Computed values

compound, system, method, remark, ⁷¹Ga NMR quadrupolar coupling parameter C_Q [MHz]
a-InGaZnO4 (cooling rate 3 K/ps), "Ga atom (bonded to 4 O; 3.03 Å from the defect) (the higher in coupling of 2 such) at an O vacancy (charge +2; the missing O was bonded to 1 In, 1 Ga and 1 Zn; nearest metals Zn at 2.3 Å, Zn at 2.8 Å, Ga at 3.0 Å, Ga at 3.0 Å and In at 3.2 Å)", HSE06 on r²SCAN geometries, such values missed their lab check; a learned potential made the glass, 25.3